Computed values

## gas-phase conversion of Ti(NH2)I3 to Ti(NH2)2I2 via protonolysis by NH3 with release of HI
ωB97X-D3(BJ) results
entropy change from separated reactants to the transition state on the singlet potential energy surface at 298 K and 1 bar: -157.1 J/(mol K)
zero-point energy of the singlet transition state relative to the separated reactants: -9.2 kJ mol⁻¹

## gas-phase conversion of WBr4F to WBr3F2 via protonolysis by HF with release of HBr
ωB97X-D3(BJ) results
molar activation entropy from infinitely separated reactants along the doublet reaction path at 1 bar and 298 K: -142.5 J/(mol K)
zero-point energy correction to the activation enthalpy from separated reactants (doublet pathway): -4.5 kJ mol⁻¹

## bimolecular gas-phase insertion step SiF2 + VOCl3 → VO(SiClF2)Cl2
ωB97X-D3(BJ) results
entropy change from separated reactants to the transition state on the singlet potential energy surface at 298 K and 1 bar: -150.3 J/(mol K)
zero-point energy of the singlet transition state relative to the separated reactants: 2.2 kJ mol⁻¹

## formation of RhH(CH3O)Cl(PF3) from RhCl(PF3) and CH3OH by gas-phase oxidative addition
ωB97X-D3(BJ) results
triplet-path activation entropy from the free reactants (298 K, 1 bar): -144.1 J/(mol K)
ΔZPVE from separated reactants to the transition state on the triplet PES: -10.9 kJ mol⁻¹

## gas-phase addition Mo((CH3)3CN)2Cl2 + N2H4 → Mo((CH3)3CNH)((CH3)3CN)(NH2NH)Cl2
ωB97X-D3(BJ) (ωB97X-V for some structures) results
entropy change from separated reactants to the transition state on the singlet potential energy surface at 298 K and 1 bar: -193.4 J/(mol K)
zero-point energy of the singlet transition state relative to the separated reactants: -6.7 kJ mol⁻¹

## gas-phase abstraction Si(CH3)3(N(CH3)2) + O → Si(CH3)3(N(CH2)(CH3)) + OH
ωB97X-D3(BJ) results
triplet-path activation entropy from the free reactants (298 K, 1 bar): -113.5 J/(mol K)
ΔZPVE from separated reactants to the transition state on the triplet PES: -1.4 kJ mol⁻¹

## gas-phase abstraction Co(acac)2 + OH → Co(CH3C(O)CHC(CH2)O)(acac) + H2O, acac: acetylacetonate
ωB97X-D3(BJ) results
activation entropy at 298 K and 1 bar (from separated reactants, quintet path): -130.1 J/(mol K)
zero-point contribution to the activation enthalpy (from separated reactants, quintet path): -5.4 kJ/mol

## the gas-phase protolysis MoH2(EtCp)2 + CH3OH → MoH2(CH3O)(EtCp) + EtCpH, EtCpH: 1-ethylcyclopentadiene
ωB97X-D3(BJ) results
entropy change from separated reactants to the transition state on the singlet potential energy surface at 298 K and 1 bar: -180.7 J/(mol K)
zero-point energy of the singlet transition state relative to the separated reactants: -7.0 kJ mol⁻¹

## gas-phase oxidative addition Pt(acac)2 + CH3CH2I → Pt(C2H5)(acac)2I, acac: acetylacetonate
ωB97X-D3(BJ) results
entropy change from separated reactants to the transition state on the singlet potential energy surface at 298 K and 1 bar: -156.0 J/(mol K)
zero-point energy of the singlet transition state relative to the separated reactants: -5.5 kJ mol⁻¹

## gas-phase conversion of CrO2Cl2 to CrO2(NH2NH)Cl via protonolysis by N2H4 with release of HCl
ωB97X-D3(BJ) results
entropy change from separated reactants to the transition state on the singlet potential energy surface at 298 K and 1 bar: -180.2 J/(mol K)
zero-point energy of the singlet transition state relative to the separated reactants: 4.0 kJ mol⁻¹

## gas-phase abstraction from Ta(CH3)3Cl2 by OH to form Ta(CH2)(CH3)2Cl2 and H2O
ωB97X-D3(BJ) results
molar activation entropy from infinitely separated reactants along the doublet reaction path at 1 bar and 298 K: -149.3 J/(mol K)
zero-point energy correction to the activation enthalpy from separated reactants (doublet pathway): 1.2 kJ mol⁻¹

## gas-phase reaction Ru(C2H5)Cp(CO)2 + SiCl(OSiH3)3 → Ru(C2H5)Cl(CO)2 + Si(OSiH3)3(cyclo[CHCHCHCHCH]), second reactant: a molecular model of a chloride; surface modeled: silica
ωB97X-D3(BJ) results
entropy change from separated reactants to the transition state on the singlet potential energy surface at 298 K and 1 bar: -248.9 J/(mol K)
zero-point energy of the singlet transition state relative to the separated reactants: 4.9 kJ mol⁻¹

## gas-phase reaction TaCl4(NMe2) → TaHCl4 + MeN=CH2
PBE0-D3(BJ) results
remark: not checked against measurements; the saddle lies below the separated products
ΔS‡ (298 K, 1 bar), one step: -6 J/(mol K)

## BBr3 + SiH2I2 → BBr2I + SiH2BrI (gas-phase ligand exchange)
ωB97X-D3(BJ) results
entropy change from separated reactants to the transition state on the singlet potential energy surface at 298 K and 1 bar: -177.2 J/(mol K)
zero-point energy of the singlet transition state relative to the separated reactants: 1.7 kJ mol⁻¹

## reaction of MoOF4 with Si2Cl6 to form MoO(SiCl3)F3 and SiCl3F in the gas phase
ωB97X-D3(BJ) results
entropy change from separated reactants to the transition state on the singlet potential energy surface at 298 K and 1 bar: -189.8 J/(mol K)
zero-point energy of the singlet transition state relative to the separated reactants: 3.3 kJ mol⁻¹